Simulation summary

crystal & symmetry & system & method & remark & result \\
\hline
rhombohedral Ba1 Bi2 Hf1 O6 & #146 & - & PBEsol & - & computed electronic band gap 2.90 eV \\
Mg2Ni3Si Laves phase & - & - & PBEsol & - & computed electronic band gap 0.00 eV \\
hexagonal Be1 Rb1 Sb1 & #194 & - & PET-OMAD-S (machine-learned potential) & - & elastic stiffness coefficient c44 15.97 GPa; ν (Hill average) 0.190; polycrystalline longitudinal sound velocity 3.941 km s⁻¹; shear sound speed (polycrystalline) 2.438 km s⁻¹; Debye temperature from elastic constants 261.6 K \\
rhombohedral O2 Y3 & #166 & lattice parameters set to Y3N2 values & r2SCAN & - & computed electronic band gap 0.00 eV \\
rhombohedral I6 Na2 Pd1 & #148 & - & rev-vdW-DF2 & without LO-TO splitting & ω_max(Γ) 192 1/cm \\
orthorhombic Cu1 Te5 & #65 & - & PET-OMat-S (machine-learned potential) & without LO-TO splitting & ω_max(Γ) 176 1/cm \\
hexagonal Cu1 Se1 Te1 V6 & #174 & - & r2SCAN & - & average volume per atom 14.6 Å³/atom \\
Fe5Pt6Ni & Cmmm & - & r2SCAN & - & heat of formation -0.33 eV per atom \\